Calculated properties

A Zn atom (neighbours O at 1.95, 2.02, 2.03, 2.10 and 2.33 Å; nearest metal Ga at 2.80 Å) in amorphous oxide with a metal composition of In:Ga:Zn = 1:4:1 (quenched, defect-free, sample ID 2) was studied in LAK ΔSCF on r²SCAN geometries (remark: not checked against measurements; a learned potential made the glass), where its Zn 2p binding energy relative to the average for zinc in the defect-free film equals 0.11 eV.